Simulation summary

We ran r2SCAN on NiGeSe (P213) and found that its energy of formation is -0.29 eV per atom.

When Li2Ca2(CO3)3 (R3) is calculated with PBEsol, the energy of formation is -2.17 eV per atom.

We ran PBEsol on Li2CaPd2 (I4/mmm) and found that its energy of formation is -0.36 eV per atom.

We ran r2SCAN on ThHfO4 (P2/c) and found that its energy of formation is -3.95 eV per atom.